DFT results

Hafnium on the titanium site in TiWAl4 (Amm2) (x_Hf = 25%) was studied in DFT-r2SCAN, where its N(E) within ~0.4 eV of E_F equals 0.503 states/eV per atom.
ZrPtSi2 (Pmc21) was studied in rVV10, where its N(E) within ~0.4 eV of E_F equals 0.466 states/eV per atom.
ordered NbS1.5Se0.5 (P3m1) was studied in DFT (LDA) (remark: doubtful), where its N(E) within ~0.4 eV of E_F equals 0.683 states/eV per atom.
Within DFT-PBEsol, Sn substituting for Ge (site 2 of 2) in CaMgGe2Si2 (R3m) (1 in 8) is found to have a N(E) within ~0.4 eV of E_F of 0.239 states/eV per atom.
YTiSi (P4/nmm) was studied in DFT-PBE, where its N(E) within ~0.4 eV of E_F equals 1.029 states/eV per atom, its spin polarization near the Fermi level equals -5.01 % and its largest atomic spin magnetic moment equals 0.262 μB.
face-centered cubic platinum was studied in DFT-PBE (remark: doubtful), where its N(E) within ~0.4 eV of E_F equals 1.547 states/eV per atom.
Within GFN1-xTB (tight binding), ordered Ge2.5Si0.5C (P3m1) is found to have a N(E) within ~0.4 eV of E_F of 0.107 states/eV per atom.
Au2PbP2 (Cmcm) was studied in DFT-r2SCAN, where its N(E) within ~0.4 eV of E_F equals 0.309 states/eV per atom.
Hg substituting for In (site 1 of 3) in Au4In7Sn (P-43m) (1 in 14) was studied in DFT-PBE, where its N(E) within ~0.4 eV of E_F equals 0.352 states/eV per atom.
Gallium on the silicon site in Cr3Si (trichromium silicide) (Pm-3n) (x_Ga = 25%) was studied in DFT (LDA), where its N(E) within ~0.4 eV of E_F equals 0.710 states/eV per atom.
A neutral titanium vacancy in ordered Zr0.5Ti0.5H (Pmmm) (32-atom simulation cell) was studied in DFT-r2SCAN, where its N(E) within ~0.4 eV of E_F equals 0.549 states/eV per atom.
Within PW91, B2 ScAg (Pm-3m) is found to have a N(E) within ~0.4 eV of E_F of 0.994 states/eV per atom.
Chromium on the platinum site in PtSSe (P3m1) (1 out of 9) was studied in rev-vdW-DF2, where its N(E) within ~0.4 eV of E_F equals 0.199 states/eV per atom, its spin polarization near the Fermi level equals 14.17 %, its net magnetic moment of the simulation cell (spin only) equals 2.754 μB and its largest atomic spin magnetic moment equals 2.665 μB.
rocksalt tantalum carbide was studied in revPBE, where its N(E) within ~0.4 eV of E_F equals 0.318 states/eV per atom.
A neutral Nb-on-Fe antisite in FeNbSe4 (P-6m2) (24-atom cell) was studied in rev-vdW-DF2, where its N(E) within ~0.4 eV of E_F equals 0.608 states/eV per atom, its spin polarization near the Fermi level equals -1.74 %, its net magnetic moment of the simulation cell (spin only) equals 2.99 μB and its largest atomic spin magnetic moment equals 1.244 μB.
A freestanding sheet of NbSe2 (niobium diselenide) was studied in DFT-PBE (remark: doubtful), where its N(E) within ~0.4 eV of E_F equals 0.709 states/eV per atom.
A neutral tantalum vacancy in TaNb2N3 (P-6m2) (24-atom simulation cell) was studied in DFT-PBEsol, where its N(E) within ~0.4 eV of E_F equals 0.280 states/eV per atom.
Within DFT-PBEsol, Ru substituting for Ti in Hf3ZrTi2N6 (P-1) (1 in 4) is found to have a N(E) within ~0.4 eV of E_F of 0.364 states/eV per atom.
Within r2SCAN+rVV10, bismuth on the molybdenum site in TaMoSe4 (P-6m2) (1 out of 4) (remark: doubtful) is found to have a N(E) within ~0.4 eV of E_F of 0.538 states/eV per atom.
Within r2SCAN+D3(BJ), tantalum on the molybdenum site in TiMoSe4 (P-6m2) (1 out of 4) is found to have a N(E) within ~0.4 eV of E_F of 0.383 states/eV per atom.
Within revPBE, Pt9GaSn2 (P-3m1) is found to have a N(E) within ~0.4 eV of E_F of 0.387 states/eV per atom.
A neutral sulfur vacancy (site 2 of 5) in W2V2S5Te3 (Cm) (24-atom simulation cell) was studied in PBE+D3(BJ), where its N(E) within ~0.4 eV of E_F equals 0.518 states/eV per atom, its spin polarization near the Fermi level equals -2.92 %, its net magnetic moment of the simulation cell (spin only) equals 1.504 μB and its largest atomic spin magnetic moment equals 0.424 μB.
Within DFT-r2SCAN, Nb substituting for Ti (14-fold site) in Ti2GeSi3 (P2/c) (8.33% Nb) is found to have a N(E) within ~0.4 eV of E_F of 0.318 states/eV per atom.
Phosphorus on the arsenic site in MoAs (molybdenum monoarsenide) (P63/mmc) (x_P = 25%) was studied in SCAN, where its N(E) within ~0.4 eV of E_F equals 0.428 states/eV per atom.
A neutral antimony vacancy in Th2SbN2 (I4/mmm) (-2% biaxial strain in the (001) plane, 25-atom supercell) was studied in DFT-r2SCAN, where its N(E) within ~0.4 eV of E_F equals 0.217 states/eV per atom.
Fluorine on the oxygen site (4-fold site) in Sr2ZrRuO6 (I4/m) (x_F = 8.33%) was studied in DFT (LDA), where its N(E) within ~0.4 eV of E_F equals 0.361 states/eV per atom, its spin polarization near the Fermi level equals -49.94 %, its net magnetic moment of the simulation cell (spin only) equals 2.964 μB and its largest atomic spin magnetic moment equals 1.091 μB.
Within DFT (LDA), Zr6CN5 (P-3m1) is found to have a N(E) within ~0.4 eV of E_F of 0.307 states/eV per atom.
Within DFT-PBEsol, a neutral Ru vacancy in RuTe2 (Pa-3) (24-atom cell) is found to have a N(E) within ~0.4 eV of E_F of 0.399 states/eV per atom.
Within DFT-PBEsol, iron on the titanium site in fluorite-type titanium hydride (1 out of 8) is found to have a N(E) within ~0.4 eV of E_F of 0.420 states/eV per atom, a spin polarization near the Fermi level of -13.12 %, a net magnetic moment of the simulation cell (spin only) of 0.634 μB and a largest atomic spin magnetic moment of 0.697 μB.
MgAl3B8 (P6/mmm) was studied in optB86b-vdW (remark: doubtful: the k-mesh, or the interpolation on it, may be too coarse), where its N(E) within ~0.4 eV of E_F equals 0.114 states/eV per atom.
Within DFT-PBE, Li2PbIn (P4/mmm) is found to have a N(E) within ~0.4 eV of E_F of 0.335 states/eV per atom.
ordered NbAs0.25P0.75 (Pmm2) (biaxial ε_∥ = -2% on (001) ≡ {001}_tet) was studied in LAK, where its N(E) within ~0.4 eV of E_F equals 0.248 states/eV per atom.